DFT results

| Compound | System | Functional | Remark | Result |
|---|---|---|---|---|
| an isolated pair of neutral Xe and Pb atoms | lowest electronic state found, spin-unrestricted | scalar-relativistic CCSD(T) | unlike r2SCAN's | net number of unpaired electrons at 0.6 Å 2; net number of unpaired electrons at 0.7 Å 2 |
| free pair of neutral nickel and rhenium atoms | lowest electronic state found, spin-unrestricted | scalar-relativistic Hartree-Fock | unlike r2SCAN's | net number of unpaired electrons at 0.35 Å 3; net number of unpaired electrons at 0.4 Å 3; net number of unpaired electrons at 1.8 Å 7; net number of unpaired electrons at 2 Å 7 |
| free pair of neutral boron and zirconium atoms | lowest electronic state found, spin-unrestricted | scalar-relativistic LDA | unlike r2SCAN's | net number of unpaired electrons at 1.8 Å 1 |
| free pair of neutral nitrogen and krypton atoms | lowest electronic state found, spin-unrestricted | scalar-relativistic r2SCAN | - | net number of unpaired electrons at 1.8 Å 1; net number of unpaired electrons at 2 Å 3; net number of unpaired electrons at 2.2 Å 3; net number of unpaired electrons at 2.4 Å 3; net number of unpaired electrons at 2.6 Å 3; net number of unpaired electrons at 2.8 Å 3 |
| free pair of neutral technetium and osmium atoms | lowest electronic state found, spin-unrestricted | scalar-relativistic MP2 | unlike r2SCAN's | net number of unpaired electrons at 0.35 Å 3 |
| free pair of neutral sulfur and arsenic atoms | lowest electronic state found, spin-unrestricted | scalar-relativistic MP2 | unlike r2SCAN's | net number of unpaired electrons at 0.4 Å 1; net number of unpaired electrons at 0.6 Å 1 |
| isolated neutral Sc–Sc diatomic system | lowest electronic state found, spin-unrestricted | scalar-relativistic MP2 | unlike r2SCAN's | net number of unpaired electrons at 0.9 Å 2; net number of unpaired electrons at 1.4 Å 0.00; net number of unpaired electrons at 1.5 Å 0.00; net number of unpaired electrons at 1.6 Å 0.00; net number of unpaired electrons at 2 Å 0.00; net number of unpaired electrons at 2.2 Å 0.00 |
| an isolated pair of neutral V and Zn atoms | lowest electronic state found, spin-unrestricted | scalar-relativistic r2SCAN | - | net number of unpaired electrons at 1.2 Å 5; net number of unpaired electrons at 1.3 Å 5; net number of unpaired electrons at 1.4 Å 5; net number of unpaired electrons at 1.5 Å 5; net number of unpaired electrons at 1.6 Å 5; net number of unpaired electrons at 1.8 Å 5 |
| free pair of neutral hydrogen and vanadium atoms | lowest electronic state found, spin-unrestricted | scalar-relativistic MP2 | unlike r2SCAN's | net number of unpaired electrons at 0.6 Å 2 |
| free pair of neutral nickel and tin atoms | lowest electronic state found, spin-unrestricted | scalar-relativistic r2SCAN | - | net number of unpaired electrons at 0.7 Å 2; net number of unpaired electrons at 0.8 Å 2; net number of unpaired electrons at 0.9 Å 2; net number of unpaired electrons at 1 Å 2; net number of unpaired electrons at 1.1 Å 2; net number of unpaired electrons at 1.2 Å 2 |
| an isolated pair of neutral N and Mn atoms | lowest electronic state found, spin-unrestricted | scalar-relativistic PBE0 | unlike r2SCAN's | net number of unpaired electrons at 0.5 Å 0.00 |
| an isolated pair of neutral Ne and Sb atoms | lowest electronic state found, spin-unrestricted | scalar-relativistic r2SCAN | - | net number of unpaired electrons at 0.5 Å 1; net number of unpaired electrons at 0.6 Å 1; net number of unpaired electrons at 0.7 Å 1; net number of unpaired electrons at 0.8 Å 1; net number of unpaired electrons at 0.9 Å 1; net number of unpaired electrons at 1 Å 1 |